Simulation summary

According to LAK on r²SCAN geometries, β-Ga2O3 (space group C2/m) doped with 3.2×10²¹ cm⁻³ Se (5.56% substitution on the O sublattice) (q = 0 dopants in a periodic supercell, 3 Ga first neighbours incl. 1 tetrahedral Ga, undoped-host r2SCAN lattice parameters, scalar-relativistic) (remark: not checked against measurements; the valence band edge is ill-defined) has a computed average energy of the next-to-lowest dopant band within the band gap, referenced to the valence-band maximum of 0.64 eV, a computed second-lowest gap impurity band minimum relative to the VBM of 0.43 eV, a computed E_top of the second-lowest in-gap impurity band − E_VBM of 0.85 eV, a fractional occupancy of the second-lowest impurity band within the band gap of 100 %, a Se-projected weight of the second-lowest impurity band within the bandgap of 35 % and a weight on atoms neighboring Se of the second-lowest impurity band in the band gap of 11 %.
At the r2SCAN meta-GGA level, GaN (P63mc) at a doping level of 1.2×10²¹ cm⁻³ (2.78% substitution of N by Sb) (without spin-orbit coupling, periodic arrangement of neutral dopant atoms, undoped bulk r2SCAN cell dimensions) (remark: not checked against measurements) shows a computed average energy of the next-to-lowest dopant band within the band gap, referenced to the valence-band maximum of 1.09 eV, a computed second-lowest gap impurity band minimum relative to the VBM of 0.96 eV, a computed E_top of the second-lowest in-gap impurity band − E_VBM of 1.29 eV, a fractional occupancy of the second-lowest impurity band within the band gap of 100 %, a Sb-projected weight of the second-lowest impurity band within the bandgap of 37 % and a weight on atoms neighboring Sb of the second-lowest impurity band in the band gap of 17 %.